First-principles data

According to r2SCAN+rVV10, a surface Ti atom (bonded to 10 Si, and to C of the adsorbate; 2.1 Å below the adsorbate-free surface's top heavy atom) beside reacted CF (split into C (on Si and Ti) and F (on Ti)) on clean C54-TiSi₂(001) (surface coverage 0.64 nm⁻²) (remark: the thin slab distorts; the surface is metastable, as it has a lower form; other products may be lower) has a shortest bond length Ti-Si of 2.64 Å, a longest bond length Ti-Si of 2.77 Å and a bond length Ti-C (to the adsorbate) of 2.47 Å.